First-principles data

## a-SiO2 slab with 4.1 surface OH per nm², reaction O-H* + Ru(acac)3 → O-Ru(acac)2* + Hacac (Ru(acac)3 = tris(acetylacetonato)ruthenium) at a full inhibitor layer of bis(dimethylamino)dimethylsilane (bound by SiMe2(NMe2)2 + H* → SiC4H12N* + C2H7N; 2.1 per nm²), 1.45 nm² supercell
optB88-vdW//r²SCAN+rVV10 results
remark: not checked against measurements; crowded by its periodic images; one patch of a glass that a learned potential made; the slab has a lower form
E_TS − E_IS, with the adsorbed state as initial state (IS): 3.09 eV

## bare TiN(100), reaction pyrrole → NC4H4* + H* (by N-H scission, with the H going to the surface's N), 1.16 nm² cell
r²SCAN+rVV10 results
remark: this method missed its lab check on barriers
E_TS − E_IS, with the adsorbed state as initial state (IS): 0.57 eV
transition-state energy relative to the separated reactants: -0.23 eV

## clean a-HfO2, ligand transfer O* + Hacnac → O-H* + acnac* (acnac = 4-iminopent-2-en-2-olate), which hands acnac to a top Hf atom (originally bonded to 5 O), 1.19 nm² surface cell
RPBE//r²SCAN+rVV10 results
remark: not checked against measurements; one patch of a glass that a learned potential made
forward activation barrier starting from the adsorbed reactant: 0.18 eV
transition-state energy relative to the separated reactants: -0.71 eV
barrier height for the reverse reaction: 0.04 eV

## hydroxylated β-Ga2O3(010) with 5.8 terminal and 5.8 bridging OH/nm², reaction O-H* + ZnCl2 → O-ZnCl* + HCl (first ligand exchange), 1.37 nm² surface cell
HSE06-D3(BJ)//r²SCAN+rVV10 results
remark: r2SCAN+rVV10 missed its lab check on barriers; a higher saddle may lie on the way; a lower path may exist; the saddle covers only a later part of the step
activation energy relative to the initial point of the path: 1.17 eV
transition-state energy relative to the separated reactants: -0.60 eV
energy barrier of the reverse surface reaction, from adsorbed products: 0.68 eV

## Si-H/NH-terminated β-Si3N4(0001) (6.0 and 6.0 nm⁻², respectively), reaction Si-H* + RuO4 → Si-(RuO4·H)*, 1.50 nm² supercell
rev-vdW-DF2//r²SCAN+rVV10 results
remark: r2SCAN+rVV10 missed its lab check on barriers; an electron probably moves on adsorption
E_TS − E_IS, with the adsorbed state as initial state (IS): 0.29 eV

## CH3/Si(111) at 1 ML coverage (one CH3 on every topmost Si), etch step (*Si)3Si(CH3) + HF(g) → (*Si)2SiF(CH3) + *SiH (HF breaking the Si-Si back bond), 1.15 nm² surface cell
RPBE//r²SCAN+rVV10 results
remark: r2SCAN+rVV10 missed its lab check on barriers; a lower path may exist
E(TS) − E(adsorbed reactants): 2.76 eV
transition-state energy relative to the separated reactants: 2.74 eV
backward barrier: 1.96 eV

## otherwise clean Ge(111)-2×2 with adatoms, reaction H* + H* → H2(g) (recombinative desorption) at an adatom and the nearest rest atom (Ge-H and Ge-H), 1.66 nm² cell
RPBE//r²SCAN+rVV10 results
remark: r2SCAN+rVV10 missed its lab check on barriers; other bonds change too
barrier height: 1.21 eV
energy barrier of the reverse surface reaction, from adsorbed products: 1.05 eV

## clean Si0.5Ge0.5(001)-(2×1) surface of a layer commensurate with the silicon lattice (−2.0% in-plane strain), reaction PH3(g) → PH2* + H* (dissociative adsorption) at the two atoms of one dimer (bare Ge and bare Ge), 2.36 nm² surface cell
r²SCAN+rVV10 results
remark: this method missed its lab check on barriers; one random arrangement of the alloy; the adsorbed state is at another site
surface reaction barrier from the adsorbed reactant, E_act: 1.21 eV

## vitreous Al2O3, reaction Al-O + NH3 → Al-NH2 + H-O of one molecule with one Al-O bond, bond selected as typical, Al–O distance 1.82 Å, first shell of 5 O for the attacked Al and 3 Al for the leaving O, Al–O–Al angles involving the bond 118°, 132°
r²SCAN on r²SCAN+rVV10 geometries results
remark: barely checked against measurements; a learned potential made the glass; other bonds change too; probably about 0.2 eV too low, to judge by coupled cluster on molecules; the search is unsure in glasses with a metal; includes the molecule's move from another atom, where it may react more easily; the attacked bond doesn't fully break
E_act with respect to the molecule's most favorable state next to the bond: 0.75 eV

## clean Cu(111), reaction imidazole → N2C3H3* + H* (by N-H scission), 0.88 nm² supercell
rev-vdW-DF2//r²SCAN+rVV10 results
remark: r2SCAN+rVV10 missed its lab check on barriers
E_TS − E_IS, with the adsorbed state as initial state (IS): 1.40 eV
transition-state energy relative to the separated reactants: 0.58 eV

## AlN(0001), with NH2 on three in four of the top Al atoms and NH3 on the rest, reaction N-H* + MoOCl4 → N-MoCl4(OH)*, 1.00 nm² cell
HSE06-D3(BJ)//r²SCAN+rVV10 results
remark: r2SCAN+rVV10 missed its lab check on barriers; an electron probably moves on adsorption; its electronic state is in doubt; other bonds change too; the adsorbed molecule is an ion; the polar slab has an unscreened field
E_TS − E_IS, with the adsorbed state as initial state (IS): 0.81 eV

## clean Ru(0001), reaction Hf(NEtMe)4 → Hf(NEtMe)3* + NEtMe* (Hf(NEtMe)4 = tetrakis(ethylmethylamido)hafnium), 1.01 nm² supercell
RPBE//r²SCAN+rVV10 results
remark: r2SCAN+rVV10 missed its lab check on barriers; crowded by its periodic images
E_TS − E_IS, with the adsorbed state as initial state (IS): 1.04 eV
transition-state energy relative to the separated reactants: 1.92 eV